First-principles data

| formula | space group | case | method | remark | highest zone-center phonon [cm-1] |
|---|---|---|---|---|---|
| VNi | P21/m | +0.8% uniaxial strain along [010] | DFT-r2SCAN | without LO-TO splitting | 298 |
| Na2YAuI5Br | P1, #1 | - | DFT-PBEsol | without LO-TO splitting | 194 |